Calculated properties

| Formula | Space group | System | Functional | Remark | Result |
|---|---|---|---|---|---|
| hexagonal YSn2 | P6/mmm | - | GGA-PBEsol | - | average DOS within approximately ±0.2 eV of the Fermi level 0.803 states/eV per atom; mean Fermi velocity ⟨vF⟩ 5.396 10⁵ m/s |
| Sc2PSe | Pmmn | - | r²SCAN | - | volume 19.6 A^3/atom |
| monoclinic Ni7Zn3 | C2/m | - | MACE-MPA-0 (machine-learned potential) | - | Hill-averaged shear modulus GH 66.81 GPa; E_VRH 176.2 GPa; νH 0.319; longitudinal wave speed cL in a polycrystal 5.371 km/s; vt (polycrystal) 2.771 km/s; elastic Debye temperature θD 408.2 K |
| C2H8IN | C2/m | at 4.5 GPa | PET-OMAD-S+D3(BJ) (machine-learned potential) | doubtful: it relaxed to a cell whose proportions differ from the given one's by over 8%; without LO-TO splitting | maximum zone-center phonon frequency (no LO-TO splitting) 3058 1/cm |
| Y4PtTe3 | Cmmm | - | r²SCAN | - | E_form -1.53 eV/atom |
| hexagonal Hf3IrAu2Al3 | P-62m | at 12 GPa | DFT-LDA | - | volume 16.1 A^3/atom |
| orthorhombic AgTlS2 | Amm2 | - | TASK | - | average DOS within approximately ±0.4 eV of the Fermi level 0.259 states/eV per atom |
| tetragonal MnFe2MgN | P4/mmm | -1% biaxial strain in the (001) plane | DFT-LDA | - | average DOS within approximately ±0.2 eV of the Fermi level 0.906 states/eV per atom; spin polarization near the Fermi level -17.55 %; largest single-site spin moment (m_max) 1.295 μ_B |
| orthorhombic Sc3SbIn2F14 | Imm2 | - | sX-LDA | - | computed minimum direct energy gap 4.597 eV |
| rhombohedral ordered Na0.8K0.2I | R-3m | - | GGA-PBEsol | - | me* 0.27 m₀ |
| monoclinic ScOI (scandium oxyiodide) | C2/m | - | revTPSS | - | orientationally averaged effective hole mass (harmonic average) 0.702 m₀ |
| trigonal CsTlCd2Sb2 | P-3m1 | - | r²SCAN | doubtful: it relaxed to a cell whose proportions differ from the given one's by over 8% | lowest zone-centre optic mode frequency (negative when imaginary) 37.49 1/cm |
| orthorhombic LuPdAl | Pnma | +3% uniaxial strain along [001] | GGA-PBEsol | - | average DOS within approximately ±0.4 eV of the Fermi level 0.483 states/eV per atom; ΔE vs. the undeformed cell 4.185 meV per atom; stress along the uniaxial loading direction (positive for tension) 2.499 GPa |
| monoclinic RhCu11 | C2/m | - | r2SCAN+rVV10 | - | computed energy band gap 0.00 eV |
| KZnCoH6 | P312 | at 10 GPa | PET-OMat-S (machine-learned potential) | doubtful: it relaxed to a cell whose proportions differ from the given one's by over 8% | volume 8.4 A^3/atom |
| trigonal Ba2PbMnO6 | P-3m1 | spins 120° spiral | LDA+U | doubtful | energy difference ΔE with respect to the FM-initialised solution -13.78 meV per Mn atom |